DFT results

1. SiO2 on 4H-SiC(1-100), O atom (bonded to 1 C at 1.34 Å and 1 Si at 1.64 Å with an angle of 139°; bonded to the added C; 1.3 Å into the amorphous SiO2 from the interface) at interstitial C (charge -1; spin moment 1 μB; 1.2 Å into the amorphous SiO2 from the interface) in a stack: r2SCAN ΔSCF on HSE06 geometries (remark: atoms' shifts narrowly missed their lab check; one small model of the interface; the mean of any spin-split line) oxygen 1s binding energy minus its average over the interior of the amorphous SiO$_{2}$ lacking the defect -0.80 eV
2. 4H-SiC (space group P63mc), Os on Si's site, 4H polytype, charge +1, spin 1/2, on the quasi-cubic site of Si, about Cs symmetry, nucleus: Si with 4 C at 1.87 to 1.90 Å, 3.14 Å from the atom with the most spin, mean of 2 alike: DD-PBE0 on HSE06 geometries (remark: the isotropic part lacks core polarization) ²⁹Si isotropic hyperfine coupling constant -24.9 MHz, silicon-29 dipolar hyperfine coupling constant (A∥ − A$_{iso}$)/2 -3.45 MHz
3. bare Rh(111), ordered monolayer of the alcohol C8H18O (R-OH → RO* + ½ H2, R = octyl), 4.02 molecules per nm², 1 per cell: rev-vdW-DF2 (remark: this kind of calculation missed its lab check; such changes were mostly too negative) work function change upon coating -2.03 eV
4. cobalt (space group P6$_{3}$/mmc, No. 194), freestanding 1.19 nm thick membrane with (0001) surface orientation, made, 6 atomic layers, with 9.6 H atoms/nm² adsorbed in an ordered layer on the top face, 300 K, current along [11-20]: RPBE on rescaled PBEsol geometries (remark: not checked against measurements; for the clean film: a lower magnetic state may have been missed) ballistic conductance relative to the clean film along the same crystal direction 0.811
5. ferroelectric orthorhombic hafnia, Ta at the Hf position (TaHf), charge 0, spin 1/2, about C1 symmetry: PBEsol on HSE06 geometries (remark: the electron may be partly the host's own) spin population summed over all Hf atoms 0.13 electrons, spin population summed over all O atoms 0.27 electrons, spin population summed over all Ta atoms 0.60 electrons
6. clean germanium (001) 2×1 surface under an equibiaxial in-plane strain of −3.0%, neutral In atom on Ge's site, 1.20 nm² cell: RPBE//r2SCAN+rVV10 (remark: r2SCAN+rVV10 missed its lab check; includes a rearrangement of the surface) layer-9-to-layer-3 segregation energy, beneath-dimer-row position, negative values favour segregation -0.45 eV
7. SnCl4 adsorbed on bare monoclinic ZrO2(-111), coverage 0.75 per nm², intact: HSE06-D3//r2SCAN+rVV10 (remark: not checked against measurements) energy of adsorption, negative when adsorption is favorable -2.94 eV
8. α-cristobalite SiO2(101) with 4.9 single silanols per nm², band of the Ge-O stretch of OH bonded to Ge (mixed with the motion of the slab's own bonds; the lower in wavenumber of 2 such; one mode per cell) at the reacting site after the step Ge-O-H* + Hf(NMe2)4 → Ge-O-Hf(NMe2)3* + HNMe2 (earlier: GeCl4 binds at O-H and loses Cl as HCl, then H2O replaces the grafted group's Cl with OH, releasing HCl (three times)), 1.6 nm² cell: r2SCAN+rVV10 (remark: the product may have lower forms; less sure, as it couples to atoms that were held) band composition (share of the assigned motion) 57 %